formula & space group & case & theory & remark & result & lab value \\
\hline
gas-phase oxidative addition Rh(MeCp) + HBr → RhH(MeCp)Br & - & - & PBE0-D3(BJ)//ωB97X-D3(BJ) & the same calculation in ωB97M-V missed its lab check on transition metals' reaction enthalpies & reaction enthalpy at 298 K -223.4 kJ/mol & - \\
near-interfacial O vacancy in the am-Al$_{2}$O$_{3}$/ZnO(11$\bar{2}$0) heterostructure & - & at a depth of 2.1 Å in amorphous Al$_{2}$O$_{3}$ from interface 1, 3-fold coordinated by Al & HSE & one site in one model; not converged with the cell's size; a charge may be bound only by the small cell; a lower structure may be missing; this method missed its lab check & effective correlation energy U (charge +1) -1.27 eV & - \\
free-standing HfO$_{2}$ slab (parent phase: tetragonal P42/nmc, orientation: (001), cation layers: 6) & - & indexed with a = 3.6 Å, b = 3.6 Å, c = 5.2 Å, 1 × (O → 2 Cl) per 25 Å² surface cell on each side & r2SCAN+rVV10 & not checked against measurements; it may have no barrier to the lower form; only metastable & polar displacement of the cations relative to the anions in the film's middle (in-plane magnitude) 0.127 Å; polar displacement of the cations relative to the anions in the film's middle (out-of-plane magnitude) 0.000 Å & - \\
monoclinic ZrO2 & P21/c & interstitial C, net spin 1 μB at charge -1 and 0 μB at charge -2, in a metastable form at charge -2 & HSE & one charge is never the lowest (negative U) & transition level above valence band (-1/-2) 3.69 eV; transition level below conduction band (-1/-2) 1.60 eV & - \\
sphalerite-type AlN with 18.8% Be occupancy of the cation sites and a compensating vacancy fraction of 6.25% on the N sites & - & zero stress, one Al$_{39}$Be$_{9}$N$_{45}$ special quasirandom structure (SQS) & DFT-LDA & not checked against measurements & energy relative to the wurtzite phase 98.4 meV per formula unit & - \\
amorphous In-Ga-Zn oxide (In:Ga:Zn = 3:1:1) & - & In atom (bonded to 6 O; 3.48 Å from the defect) at an O vacancy (charge +2; the missing O was bonded to 3 In and 1 Zn; nearest metals In at 2.5 Å, In at 2.6 Å, Zn at 2.7 Å, In at 2.9 Å and In at 3.4 Å) & HSE06 on r2SCAN geometries & such values missed their lab check, which had only other elements; a learned potential made the glass; the sign means little, as η is near 1 & quadrupole coupling C_Q of ¹¹⁵In -154 MHz & - \\
4H-SiC & - & iridium atom occupying a carbon lattice site (IrC), polytype 4H, site C(k), defect charge -1, Ir off-site after relaxation, defect density 1e20 cm^-3, scattering by free carriers excluded & HSE06 (partly with r2SCAN force constants) + T-matrix and Boltzmann transport & the same calculation in r2SCAN missed its lab check on dopants that give free carriers; the defect's scattering is probably a little low; from a small supercell, whose images affect the defect strongly & mean phonon-defect scattering rate from the force-constant change alone (2 THz) 0.23 ns⁻¹; mean phonon-defect scattering rate from the force-constant change alone (3 THz) 1.3 ns⁻¹; mean phonon-defect scattering rate from the force-constant change alone (4 THz) 5.0 ns⁻¹; mean phonon-defect scattering rate from the force-constant change alone (6 THz) 47 ns⁻¹; mean phonon-defect scattering rate from the force-constant change alone (8 THz) 140 ns⁻¹; mean phonon-defect scattering rate from the force-constant change alone (12 THz) 100 ns⁻¹ & - \\
alpha-As$_{2}$Se$_{3}$ & - & gold atom occupying an arsenic lattice site (AuAs), Wyckoff 4e, CN = 3 (Se), ⟨d⟩ = 2.43 Å, best-case growth for incorporation, μ − μ(element) = -0.18 eV for Au and -0.34 eV for As & r2SCAN+rVV10 with HSE06 band edges & not checked against measurements & formation energy with Fermi level at valence band top (charge +2) 0.78 eV; formation energy with Fermi level at valence band top (charge -1) 2.19 eV; formation energy with Fermi level at valence band top (charge -2) 3.60 eV; formation energy with Fermi level in mid gap 1.20 eV & - \\
zinc-blende InSb & - & gold atom occupying an indium lattice site (AuIn) & r2SCAN+rVV10 with HSE06 band edges & an unsure finite-size correction; spin-orbit coupling matters here, and is left out; less sure for a partly filled d or f shell; a charge may not be stable; this method missed its lab check & transition level above valence band (-1/-2) 0.36 eV; transition level below conduction band (-1/-2) 0.00 eV & InSb (F-43m): defect level above the valence band = 0.066 eV (for Au, double acceptor, deeper level), defect level above the valence band = 0.066 eV (for Au, acceptor, second level, photoconductivity) \\
CoH(PF3)4 adsorbed on Si-terminated CoSi2(111) precovered with 4.7 I per nm² & - & 1.49 nm² cell & optB88-vdW//rev-vdW-DF2 & the same calculation in rev-vdW-DF2 missed its lab check on clean surfaces & adsorption energy (negative if bound) -0.69 eV; change in adsorption energy from the clean surface (positive if weaker) 0.06 eV & - \\
MgO & Fm$\bar{3}$m & fluorine-boron pair (FO–BMg), charge +1, spin 1/2, about Cs symmetry, nucleus: F with 5 Mg at 2.00 to 2.20 Å, part of the defect, 2.75 Å from the atom with the most spin & HSE & in a test radical the isotropic part was over 25% off the all-electron value & isotropic ¹⁹F hyperfine coupling a 377 MHz; axial ¹⁹F hyperfine coupling b (A∥ = a + 2b) 28.6 MHz & - \\
MoSi2 & I4/mmm & cleavage through a sheet of Mn on Mo sites in the (001) plane, C11b structure, 2.44 Mn per nm² or 1 per 4 primitive cells of the plane, neutral cell, cut between atomic planes 1.33 Å apart, with Si outermost on both sides & RPBE on rescaled r2SCAN geometries & not checked against measurements; may be of another magnetic state & change in the relaxed work of separation per Mn atom (its segregation energy from the crystal to the new surface, negative if it embrittles) -0.49 eV; relative change in the relaxed work of separation (from the pure crystal's) -4.4 %; relaxed work of separation (both faces together) 4.16 J/m² & - \\
SiON wet-etch step in which H$_{3}$PO$_{4}$ and H$_{3}$O⁺ jointly cleave the Si-O bond of the model cluster Si(NH$_{2}$)$_{2}$(OH)-OSiH$_{3}$ in water & - & associative route in 1 M pre-associated etchant with 3 extra explicit solvent waters, an alternative to the lowest-lying route located & ωB97M-V/C-PCM//B3LYP-D4 & this method missed its lab check; rough, as a constrained structure stands in for a saddle & Gibbs energy barrier at 25 °C (largest rise from the reactants or any minimum reached first) 52.8 kJ/mol & - \\
one adsorbed Pd atom on the bare (110) surface of RuAl & - & unreacted on the surface & r2SCAN+rVV10 & this method missed its lab check; the program warned about an electronic state; the slab's magnetism may be an artefact & binding energy against the free atom (positive if bound) 4.31 eV & - \\
the aqueous conversion of [Cd(C3H3O4)(H2O)5]⁺ (octahedral, singlet, ligand bound by 1 carboxyl O, protonated at carboxyl O) to [Cd(C3H3O4)(H2O)6]⁺ (pentagonal bipyramidal, singlet, ligand bound by 1 carboxyl O, protonated at carboxyl O) & - & balanced by liquid water; ligand, in any protonation state: malonate & PBE0-D3(BJ)/SMD//B3LYP-D4 with no outer waters & not checked against measurements & standard Gibbs energy change at 25 °C 26.7 kJ/mol & - \\
amorphous indium zinc oxide with an atomic In:Zn ratio of 1:1 & - & Zn atom (bonded to 5 O; to 4 O without the defect; 3.02 Å from the defect) at an O vacancy (charge +2; the missing O was bonded to 2 In and 2 Zn; nearest metals In at 2.2 Å, Zn at 2.3 Å, Zn at 2.5 Å, In at 2.7 Å and Zn at 2.9 Å) & r²SCAN & not checked against measurements; a learned potential made the glass; includes a lasting rearrangement of the glass; without the cell's charged background, about 0.2 eV higher per unit of positive charge; with the core hole its sign may differ & initial-state Zn 1s binding-energy shift (relative to its element's mean in the defect-free film) 0.13 eV; initial-state Zn 1s binding-energy shift (relative to the same atom without the defect) 0.01 eV & - \\
amorphous HfOF2 & - & reaction Hf(CO)* + CO(g) → Hf(CO)2* at a top Hf atom (originally bonded to 6 F), 1.39 nm² cell & ωB97M-V//r2SCAN+rVV10 & not checked against measurements; a state may be metastable; one site of one small amorphous model & reaction energy of the ligand's uptake -0.26 eV & - \\
the reactant complex of the gas-phase protolysis WO(CH3O)Cl3 + CH3OH → WO(CH3O)2Cl2 + HCl & - & singlet & ωB97X-D3(BJ) & - & H-Cl distance (bond that the reaction forms) 2.49 Å; H-Cl Mayer bond order (bond that the reaction forms) 0.02 & - \\
scission of the Si-O bond of SiF$_{3}$-OPO(OH)$_{2}$ (model cluster for phosphosilicate glass) by HF in the presence of H$_{3}$O⁺, in aqueous solution & - & 3 additional explicit water molecules, 1 M preassociated etchant, associative pathway & PBE0-D3(BJ)/SMD//B3LYP-D4 & this method missed its lab check & Gibbs energy barrier at 25 °C (largest rise from the reactants or any minimum reached first) 26.2 kJ/mol; log10 of the Eyring rate per bond in s⁻¹ (25 °C, 1 mol/L of preassociated etchant) 8.2 & - \\
InN & P6$_{3}$mc & hexagonal wurtzite, tensile loading parallel to [2$\bar{1}$$\bar{1}$0], cell otherwise free to deform & r²SCAN & - & shortest In-N distance (among the unstrained crystal's neighbours, at the highest stress) 2.18 Å; longest In-N distance (among the unstrained crystal's neighbours, at the highest stress) 2.27 Å & - \\
hydrolytic breaking of the Si-Si bond by aqueous acid (H$_{3}$O⁺) in silicon modeled as the cluster SiH(SiH$_{3}$)F-SiH$_{3}$ & - & extra explicit waters: 3, etchant: 1 M, mechanism: associative & ωB97M-V/SMD//B3LYP-D4 & this method missed its lab check; the change with temperature is unreliable; probably too high, as the hydronium must stay beside the bond & Gibbs energy barrier at 80 °C (largest rise from the reactants or any minimum reached first) 169.5 kJ/mol; log10 of the Eyring rate per bond in s⁻¹ (80 °C, 1 mol/L of etchant) -12.2; Gibbs energy barrier at 160 °C (largest rise from the reactants or any minimum reached first) 186.3 kJ/mol; log10 of the Eyring rate per bond in s⁻¹ (160 °C, 1 mol/L of etchant) -9.5 & - \\
θ-Al2O3 & C2/m & F on O's site, on the O site with 3 Al neighbours at a mean 1.79 Å, net spin 0 μB at charge +1 and 1 μB at charge 0, in a metastable form at charge +1 & HSE & one charge is never the lowest (negative U); from an extrapolated curve; such values missed their lab check & relaxation energy (charge 0, from the geometry of charge +1) 2.35 eV; Huang Rhys factor (charge 0, from the geometry of charge +1) 40 & - \\
gas-phase conversion of SiHI$_{2}$N(CH$_{3}$)$_{2}$ to SiI$_{3}$N(CH$_{3}$)$_{2}$ via protonolysis by HI with release of H$_{2}$ & - & - & transition-state theory with Eckart tunneling on CCSD(T)//ωB97X-D3(BJ) & the same calculation in ωB97M-V missed its lab check on rates; its basis overbinds saddles with such heavy atoms, so the barrier is probably too low & log10 of the rate constant in cm³ molecule⁻¹ s⁻¹ (100 °C, high-pressure limit) -35.0; log10 of the rate constant in cm³ molecule⁻¹ s⁻¹ (200 °C, high-pressure limit) -30.6; log10 of the rate constant in cm³ molecule⁻¹ s⁻¹ (300 °C, high-pressure limit) -27.6; log10 of the rate constant in cm³ molecule⁻¹ s⁻¹ (400 °C, high-pressure limit) -25.5 & - \\
Al$_{3}$Ru$_{2}$ & I4/mmm & vacancy-mediated migration of calcium, Ru-site species + V_Ru pair, chemical-potential range cut off by elemental precipitation or spontaneous vacancies, stability against other compounds not imposed & PBEsol on r2SCAN geometries & the same calculation in r2SCAN missed its lab check; diffusion in real samples may be far faster & activation energy of diffusion with equilibrium vacancies (Ru-rich) 4.78 eV; activation energy of diffusion with equilibrium vacancies (Al-rich) 3.10 eV & - \\